First-principles data

When a configurationally random alloy of Pt<sub>x</sub>Ag<sub>1−x</sub>S (x = 0.933) (P4<sub>2</sub>/mmc, #131) is calculated with DFT (r2SCAN), the ΔE<sub>mix</sub> is 5.8 meV atom⁻¹, the solid-solution interaction parameter W is 0.185 eV per shared site, the D<sub>calc</sub> is 9.72 g/cm^3 and the excess volume relative to Vegard's law is 0.0 %.

We ran DFT (r2SCAN) on a random alloy of Nb5Se3Sb (I4/m) and found that its ΔE<sub>mix</sub> is 7.1 meV atom⁻¹, its solid-solution interaction parameter W is 0.085 eV per shared site, its D<sub>calc</sub> is 7.73 g/cm^3 and its excess volume relative to Vegard's law is 0.4 %.

We ran DFT (r2SCAN) on a configurationally random alloy of Cr<sub>x</sub>Zr<sub>1−x</sub>B<sub>2</sub> (x = 0.25) (P6/mmm, #191) and found that its ΔE<sub>mix</sub> is 77.2 meV atom⁻¹, its solid-solution interaction parameter W is 1.236 eV per shared site, its D<sub>calc</sub> is 5.81 g/cm^3 and its excess volume relative to Vegard's law is 1.9 %.

When a configurationally random alloy of Ba<sub>1.5</sub>Sr<sub>1.5</sub>GeO (Pnma, #62) is calculated with r2SCAN+rVV10, the ΔE<sub>mix</sub> is 16.8 meV atom⁻¹, the solid-solution interaction parameter W is 0.112 eV per shared site, the D<sub>calc</sub> is 5.06 g/cm^3 and the excess volume relative to Vegard's law is 0.3 %.

When a configurationally random alloy of Ca(Cr<sub>x</sub>Al<sub>1−x</sub>)<sub>2</sub>O<sub>4</sub> (x = 0.75) (Pnma, #62) is calculated with r2SCAN+U, the ΔE<sub>mix</sub> is 2.2 meV atom⁻¹, the solid-solution interaction parameter W is 0.040 eV per shared site, the D<sub>calc</sub> is 4.62 g/cm^3 and the excess volume relative to Vegard's law is 0.1 %.

When a random alloy of Sc0.5Y0.5Se (Fm-3m) is calculated with DFT (r2SCAN), the ΔE<sub>mix</sub> is 15.8 meV atom⁻¹, the solid-solution interaction parameter W is 0.127 eV per shared site, the D<sub>calc</sub> is 5.46 g/cm^3 and the excess volume relative to Vegard's law is 0.5 %.

We ran DFT (r2SCAN) on a configurationally random alloy of V<sub>x</sub>Al<sub>1−x</sub>B<sub>2</sub> (x = 0.75) (P6/mmm, #191) and found that its ΔE<sub>mix</sub> is 18.1 meV atom⁻¹, its solid-solution interaction parameter W is 0.290 eV per shared site, its D<sub>calc</sub> is 4.67 g/cm^3 and its excess volume relative to Vegard's law is -0.6 %.

We ran r2SCAN+U on a configurationally random alloy of Ni<sub>x</sub>Sn<sub>1−x</sub>O (x = 0.938) (Fm-3m, #225) and found that its ΔE<sub>mix</sub> is 54.7 meV atom⁻¹, its solid-solution interaction parameter W is 1.867 eV per shared site, its D<sub>calc</sub> is 6.80 g/cm^3 and its excess volume relative to Vegard's law is 0.6 %.

We ran DFT (r2SCAN) on a configurationally random alloy of Mn<sub>x</sub>Hf<sub>1−x</sub>CoGe (x = 0.5) (Pnma, #62) and found that its ΔE<sub>mix</sub> is 26.4 meV atom⁻¹, its solid-solution interaction parameter W is 0.316 eV per shared site, its net spin magnetization is 0.84 μB/atom, its D<sub>calc</sub> is 9.63 g/cm^3 and its excess volume relative to Vegard's law is 1.8 %.

When a random alloy of Sr3Si0.875Ge0.125O (Pnma) is calculated with r2SCAN+rVV10, the ΔE<sub>mix</sub> is 0.0 meV atom⁻¹, the solid-solution interaction parameter W is 0.000 eV per shared site, the D<sub>calc</sub> is 4.09 g/cm^3 and the excess volume relative to Vegard's law is 0.0 %.

We ran r2SCAN+U+rVV10 on a configurationally random alloy of VMo<sub>x</sub>P<sub>1−x</sub>O<sub>5</sub> (x = 0.25) (P4/n, #85) and found that its ΔE<sub>mix</sub> is 22.9 meV atom⁻¹, its solid-solution interaction parameter W is 0.854 eV per shared site, its D<sub>calc</sub> is 3.72 g/cm^3 and its excess volume relative to Vegard's law is 0.2 %.

We ran DFT (r2SCAN) on a configurationally random alloy of GaN<sub>1−x</sub>P<sub>x</sub> (x = 0.077) (F-43m, #216) and found that its ΔE<sub>mix</sub> is 68.6 meV atom⁻¹, its solid-solution interaction parameter W is 1.933 eV per shared site, its D<sub>calc</sub> is 5.92 g/cm^3 and its excess volume relative to Vegard's law is -0.1 %.

We ran DFT (r2SCAN) on a random alloy of Sc5Ge1.5Si1.5 (P63/mcm) and found that its ΔE<sub>mix</sub> is -0.2 meV atom⁻¹, its solid-solution interaction parameter W is -0.002 eV per shared site, its D<sub>calc</sub> is 3.92 g/cm^3 and its excess volume relative to Vegard's law is 0.0 %.

We ran DFT (r2SCAN) on a configurationally random alloy of Sc<sub>2.5</sub>Zr<sub>2.5</sub>Sn<sub>3</sub> (P6<sub>3</sub>/mcm, #193) and found that its ΔE<sub>mix</sub> is 15.3 meV atom⁻¹, its solid-solution interaction parameter W is 0.098 eV per shared site, its D<sub>calc</sub> is 6.29 g/cm^3 and its excess volume relative to Vegard's law is -0.4 %.

When a configurationally random alloy of Co<sub>2</sub>MnSi<sub>0.75</sub>Sn<sub>0.25</sub> (Fm-3m, #225) is calculated with DFT (r2SCAN), the ΔE<sub>mix</sub> is 24.9 meV atom⁻¹, the solid-solution interaction parameter W is 0.532 eV per shared site, the net spin magnetization is 1.25 μB/atom, the D<sub>calc</sub> is 8.11 g/cm^3 and the excess volume relative to Vegard's law is 0.2 %.

When a configurationally random alloy of NiZn<sub>x</sub>Sc<sub>1−x</sub>Sb (x = 0.238) (F-43m, #216) is calculated with DFT (r2SCAN), the ΔE<sub>mix</sub> is 34.2 meV atom⁻¹, the solid-solution interaction parameter W is 0.566 eV per shared site, the D<sub>calc</sub> is 6.91 g/cm^3 and the excess volume relative to Vegard's law is 0.9 %.

When a configurationally random alloy of Nb<sub>x</sub>V<sub>1−x</sub>Si<sub>2</sub> (x = 0.5) (P6<sub>2</sub>22, #180) is calculated with DFT (r2SCAN), the ΔE<sub>mix</sub> is 27.3 meV atom⁻¹, the solid-solution interaction parameter W is 0.328 eV per shared site, the net spin magnetization is 0.00 μB/atom, the D<sub>calc</sub> is 5.22 g/cm^3 and the excess volume relative to Vegard's law is 0.6 %.

When a configurationally random alloy of MgMo<sub>x</sub>Cr<sub>1−x</sub>O<sub>4</sub> (x = 0.75) (C2/m, #12) is calculated with DFT (r2SCAN), the ΔE<sub>mix</sub> is 3.5 meV atom⁻¹, the solid-solution interaction parameter W is 0.112 eV per shared site, the D<sub>calc</sub> is 3.66 g/cm^3 and the excess volume relative to Vegard's law is 0.0 %.

When a configurationally random alloy of Ta<sub>x</sub>Hf<sub>1−x</sub>B<sub>2</sub> (x = 0.25) (P6/mmm, #191) is calculated with DFT (r2SCAN), the ΔE<sub>mix</sub> is -6.6 meV atom⁻¹, the solid-solution interaction parameter W is -0.105 eV per shared site, the D<sub>calc</sub> is 11.5 g/cm^3 and the excess volume relative to Vegard's law is -0.3 %.

We ran DFT (r2SCAN) on a random alloy of Ni0.492Pd0.508 (Fm-3m) and found that its ΔE<sub>mix</sub> is 31.8 meV atom⁻¹, its solid-solution interaction parameter W is 0.127 eV per shared site, its net spin magnetization is 0.58 μB/atom, its D<sub>calc</sub> is 10.55 g/cm^3 and its excess volume relative to Vegard's law is 3.2 %.

We ran DFT (r2SCAN) on a configurationally random alloy of CuIn<sub>x</sub>B<sub>1−x</sub>Se<sub>2</sub> (x = 0.5) (I-42d, #122) and found that its ΔE<sub>mix</sub> is 53.1 meV atom⁻¹, its solid-solution interaction parameter W is 0.849 eV per shared site, its D<sub>calc</sub> is 5.76 g/cm^3 and its excess volume relative to Vegard's law is 0.0 %.

When a configurationally random alloy of (In<sub>x</sub>Sc<sub>1−x</sub>)<sub>2</sub>O<sub>3</sub> (x = 0.75) (Ia-3, #206) is calculated with DFT (r2SCAN), the ΔE<sub>mix</sub> is 18.8 meV atom⁻¹, the solid-solution interaction parameter W is 0.251 eV per shared site, the D<sub>calc</sub> is 6.29 g/cm^3 and the excess volume relative to Vegard's law is 0.2 %.

We ran r2SCAN+rVV10 on a configurationally random alloy of Cu<sub>x</sub>Ag<sub>1−x</sub>AlTe<sub>2</sub> (x = 0.75) (I-42d, #122) and found that its ΔE<sub>mix</sub> is 4.7 meV atom⁻¹, its solid-solution interaction parameter W is 0.099 eV per shared site, its D<sub>calc</sub> is 5.33 g/cm^3 and its excess volume relative to Vegard's law is 0.0 %.

When a chemically disordered alloy of Cu₂HgSnTe₂.₅S₁.₅ (I-42m, tetragonal) is calculated with r2SCAN+rVV10, the ΔE<sub>mix</sub> is 28.6 meV atom⁻¹, the solid-solution interaction parameter W is 0.244 eV per shared site, the D<sub>calc</sub> is 6.45 g/cm^3 and the excess volume relative to Vegard's law is -0.1 %.